According to DFT (r2SCAN), the (102) surface of AgMg2AlS4 (I-42m) has an ionization potential of 5.85 eV.
At the r2SCAN+rVV10 level, a hexagonal Ba3MgTe2S3(10-10) slab (P6_3/m) shows an ionization potential of 3.78 eV.
At the DFT (r2SCAN) level, the (211) surface of LaAl3Sn2O8 (Pn-3m) shows an ionization potential of 4.45 eV.
At the DFT (r2SCAN) level, an olivine-type calcium orthogermanate(100) slab shows an ionization potential of 4.77 eV.
According to DFT (r2SCAN), a monoclinic RuAsTe(100) slab (P2_1/c) has an ionization potential of 5.20 eV.
At the DFT (r2SCAN) level, a cubic MgS2(100) slab (Pa-3) shows an ionization potential of 5.83 eV.
At the DFT (r2SCAN) level, the (11-1) surface of La2O2(O2) (C2/m) shows an ionization potential of 4.98 eV.
At the DFT (r2SCAN) level, a monoclinic MgAs2Se4(001) slab (C2/m) shows an ionization potential of 5.47 eV.